First-principles data

With transition-state theory on rev-vdW-DF2//r²SCAN+rVV10, we obtain for the reaction O-H* + ZnEt2 → O-ZnEt* + C2H6 (first ligand exchange) on hydroxylated monoclinic ZrO2(001) surface bearing 7.5 bridging OH per nm² (1.07 nm² supercell) (remark: r2SCAN+rVV10 missed its lab check on barriers) a log10 of the rate constant of crossing the barrier in s⁻¹ (from the adsorbed state, 100 °C) of 6.8, a log10 of the rate constant of crossing the barrier in s⁻¹ (from the adsorbed state, 200 °C) of 8.0, a log10 of the rate constant of crossing the barrier in s⁻¹ (from the adsorbed state, 300 °C) of 8.8 and a log10 of the rate constant of crossing the barrier in s⁻¹ (from the adsorbed state, 400 °C) of 9.3.
Calculations on the etch step (*O)2SiF2 + HF(g) + NH3(g) → (*O)SiF3 + *OH + NH3(g) (HF breaking the Si-O back bond, with NH3 as the proton's relay) on OH-terminated a-SiO2, 4.1 OH/nm² (initial bond lengths at one Si site: Si–F 1.58 and 1.58 Å, Si–O 1.59 and 1.61 Å, cell area 1.45 nm²) with HSE06-D3(BJ)//r²SCAN+rVV10 (remark: r2SCAN+rVV10 missed its lab check on barriers; a barrierless path may exist; a higher saddle may lie on the way; one patch of a glass that a learned potential made; one site of one small amorphous model; the reference surface relaxed to a lower form; the saddle covers only a later part of the step; the surface is metastable, as it has a lower form) yield an activation barrier (from the start of the path) of 0.81 eV and a transition-state energy (relative to the separated reactants) of -1.04 eV.
Calculations on rhenium replacing titanium in TiB2 [P6/mmm] with r²SCAN (remark: not checked against measurements; may not be converged with the cell's size) yield a solution energy (against bulk Re and bulk Ti) of 3.31 eV.
Calculations on the band of the Zr-O stretch of OH bonded to Hf and Zr (mixed with the bend of OH bonded to Hf and Zr; one mode per cell) at the reacting site after the step O-H* + ZrCl4 → O-ZrCl3* + HCl on OH-covered monoclinic HfO2(-111) (2.3 terminal OH nm⁻², 2.3 bridging OH nm⁻²) (cell area 1.3 nm²) with r²SCAN+rVV10 (remark: not checked against measurements; the product may have lower forms; less sure, as it couples to atoms that were held) yield an infrared intensity (per cell, field normal to the surface) of 0.1 km/mol.
With harmonic transition-state theory on r²SCAN+rVV10//rev-vdW-DF2, we obtain for CH2C(O)CHCHCHC* → CH2C(O)CCHCHC* + H* on Pt(111) (remark: the same calculation in rev-vdW-DF2 missed its lab check on barriers) a log10 of the forward rate constant in s⁻¹ (200 °C) of 4.6, a log10 of the forward rate constant in s⁻¹ (300 °C) of 6.3, a log10 of the forward rate constant in s⁻¹ (400 °C) of 7.5 and a log10 of the backward rate constant in s⁻¹ (300 °C, per site at unit coverages) of 5.3.
Calculations on an In atom (bonded to 5 O; 2.65 Å from the defect) at an O vacancy (charge 0; the missing O was bonded to 1 In and 2 Ga; nearest metals Ga at 1.3 Å, Ga at 1.4 Å, In at 2.6 Å, Ga at 3.3 Å and In at 3.7 Å) in amorphous oxide of In and Ga in the atomic ratio 1:5 with r²SCAN (remark: such values missed their lab check, which had only other elements; a learned potential made the glass) yield a quadrupole coupling C_Q of ¹¹⁵In of 228 MHz and a field-gradient asymmetry η of 0.81.
Calculations on the band of the antisymmetric Ti-O stretch of O bonded to three Ru and Ti (mixed with the Ru-O stretch of O bonded to three Ru and Ti; symmetric Ti-N stretch of N bonded to two C and Ti; one mode per cell) at the reacting site after the step Ti(NMe2)4 → Ti(NMe2)3* + NMe2* on Ru(0001) with hcp-site O at one-quarter-monolayer coverage in a (2×2) arrangement (cell area 1.0 nm²) with rev-vdW-DF2 (remark: the product may have lower forms) yield a mean length of the stretching bonds of 1.974 Å.
With HSE06 ΔSCF on r²SCAN+rVV10 geometries, we obtain for a C atom (in C12H33HfN4; bonded to 3 H and N; C-N 1.48 Å) of reacted Hf(NEtMe)4 (turned into C12H33HfN4 (with H from the slab, on O)) on β-Si3N4 (0001) facet functionalized with OH at 6.0/nm² and NH at 6.0/nm² (areal coverage of 0.67 per square nanometer) (remark: its lab check passed, but had no case like this; the surface is metastable, as it has a lower form; other products may be lower) a core-level C 1s binding energy (from the vacuum level of the adsorbate-free surface, calibrated to one measured line) of 291.73 eV.
Calculations on a free-standing 0.64 nm diameter [001] nanowire of Cu3Al [Pmmn] (with the a axis shorter than b, 12 atoms per repeat, as Al3Cu9, 300 K, current along the wire) with PBEsol on rescaled r²SCAN geometries (remark: not checked against measurements; partly reconstructed from the ideal cut) yield a ballistic conductance of 3.90 G₀, a ballistic conductance per cross-sectional area of 0.940 ×10¹⁵ S/m², a ratio to the bulk's ballistic conductance per area of 0.983 and a ratio to the bulk's conductivity (at the same constant relaxation time) of 0.708.
With r²SCAN+rVV10 on r²SCAN geometries, we obtain for an interstitial Cr impurity in hydrogenated silicon carbonitride dielectric (amorphous SiCN:H, [H] = 39 at.%) (Fermi energy at midgap) (remark: not checked against measurements; the glass is a bond-switching model; no lower charge was tried) a most stable charge state of 0.00 e.
With rev-vdW-DF2, we obtain for the Hf(NH2)F4 + H → Hf(NH2)F3 + HF reaction with all species adsorbed on Hf/N-terminated HfN(100) (remark: this method missed its lab check; a much lower path may exist; the path's real top is probably higher; probably too high; only an estimate, as no saddle converged; a reactant or product has no intact minimum) an activation barrier from the separately adsorbed reactants of 4.14 eV.
Calculations on iron replacing silicon in 3C-SiC (3C polytype, charge 0, spin 2, about C3v symmetry, nucleus: C with 4 Si at 1.88 to 1.89 Å, 4.76 Å from the atom with the most spin, mean of 6 alike) with HSE06 (remark: may be spin-contaminated) yield an isotropic ¹³C hyperfine coupling a of 2.59 MHz, an axial ¹³C hyperfine coupling b (A∥ = a + 2b) of 0.53 MHz, a net spin on the atom (in its Voronoi cell) of 0.015 electrons, a net s spin on the atom (in its PAW sphere) of 0.002 electrons and a net p spin on the atom (in its PAW sphere) of 0.008 electrons.